DFT results

HfO2 (Pca21), N on O's site next to N on O's site, charge -1, spin 1/2, on the O site with 3 Hf at a mean 2.10 Å and the O site with 4 Hf at a mean 2.18 Å, about C1 symmetry by PBEsol on HSE06 geometries (remark: this charge is never the stable one; the electron may be partly the host's own) => net spin magnetization summed over all Hf sites 0.00 electrons, net spin magnetization summed over all N sites 0.81 electrons, net spin magnetization summed over all O sites 0.19 electrons
beta-trisilicon tetranitride, Hf substituting for Si complexed with a Si-on-N antisite, 0 charge state, spin-1/2, at the N site with 3 Si neighbors at an average distance of 1.74 Å, near-C1 symmetry by hybrid DFT (HSE06) => net spin magnetization summed over all Hf sites 0.20 electrons, net spin magnetization summed over all N sites 0.24 electrons, net spin magnetization summed over all Si sites 0.56 electrons
ordered Hf₀.₅Zr₀.₅O₂ (Pc), N substituting for O complexed with Sr substituting for Hf, polar orthorhombic polymorph, (001) planes occupied alternately by hafnium and zirconium, net charge +2, electron spin 1/2, at the oxygen position averaging 2.11 Å from 2 Hf and 1 Zr, symmetry close to C1 by r²SCAN on HSE06 geometries => net spin magnetization summed over all Hf sites 0.01 electrons, net spin magnetization summed over all N sites 0.55 electrons, net spin magnetization summed over all O sites 0.41 electrons, net spin magnetization summed over all Sr sites 0.00 electrons, net spin magnetization summed over all Zr sites 0.03 electrons